First-principles data

At the r²SCAN level, AgCu₂In₅ [Cm, No. 8] (remark: doubtful: the k-mesh, or the interpolation on it, may be too coarse) shows a N(E) within ~0.2 eV of EF of 0.315 states/eV per atom. At the GGA-PBEsol level, RbPbBr₃ [R-3c, No. 167] shows an E_f of -1.37 eV per atom. According to MS0, Zr₃NO [R-3, No. 148] has an E_f of -1.88 eV per atom. According to MVS, BaMoWO₆ [P312, No. 149] has a magnetization M of 0.22 μB per atom.